Calculated properties

stepped Cl-covered Si(001)-(2×1) with SB steps of the rebonded type, reaction GeH4(g) + Cl* → GeH3* + HCl(g) (exchange with a surface group; the two bonds swap partners) at a surface Si atom that is rebonded to a step, 4.73 nm² surface cell by HSE06-D3(BJ)//r2SCAN+rVV10 (remark: not checked against measurements) -> adsorption energy before reaction (negative if bound) -0.31 eV, energy of reaction between isolated reactants and isolated products 0.33 eV, energy of reaction from isolated reactants to adsorbed products, before any product desorbs 0.27 eV, E_des of the gaseous product 0.06 eV